Computed values

B1 MgO, nitrogen-boron pair (NO–BMg), charge -2, atom: Mg with 5 O at 2.06 to 2.15 Å, 1 N at 2.17 Å and 1 B at 2.51 Å, 2.2 Å from the defect by HSE06 ΔSCF on r2SCAN geometries (remark: such values missed their lab check, which had only other elements; the frozen core may make Mg's shifts 10 to 20% too large) -> Mg 2p XPS chemical shift relative to the defect-free host -0.78 eV
c-BN, vacancy-magnesium pair (VN–MgB), charge -2, atom: Mg with 3 N at 1.90 Å and 3 B at 2.03 to 2.32 Å, part of the defect by r2SCAN ΔSCF (remark: such values missed their lab check, which had only other elements; the ground state's spin is unsure; the frozen core may make Mg's shifts 10 to 20% too large) -> Mg 2p core-level shift with respect to Mg_B in the -1 charge state 0.26 eV, initial-state Mg 2p binding-energy shift with respect to the Mg_B defect with charge -1 0.36 eV, final-state contribution to the Mg 2p core-level shift relative to Mg on the B site in charge state -1 -0.10 eV